Calculated properties

* InSH (space group P-6m2): r2SCAN mass per unit volume 5.642 g/cm³, average nearest-neighbor distance 2.342 Å, cell length a 3.632 Å, lattice constant c 3.810 Å, mean distance between the indium site and the 3 closest atoms 2.097 Å
* PtTe2 (space group Pnnm): r2SCAN mass per unit volume 9.576 g/cm³, average nearest-neighbor distance 2.723 Å, cell length a 5.579 Å, b-axis length 6.724 Å, lattice constant c 4.163 Å, mean distance between the platinum site and the 6 closest atoms 2.734 Å [experimental value: PtTe2 (moncheite, P-3m1): density 10.16 g/cm³]
* monoclinic BaPbSe$_3$ (space group C2/m, #12): HSE06 mass per unit volume 5.491 g/cm³, average nearest-neighbor distance 2.678 Å, cell length a 14.01 Å, b-axis length 10.83 Å, lattice constant c 4.637 Å, conventional unit-cell parameter β 91.16 degrees
* tetragonal Al$_2$At$_3$ (space group I4$_1$/amd, #141): PBEsol mass per unit volume 6.549 g/cm³, average nearest-neighbor distance 3.276 Å, cell length a 6.499 Å, lattice constant c 16.42 Å, mean distance between the aluminum site and the 11 closest atoms 3.647 Å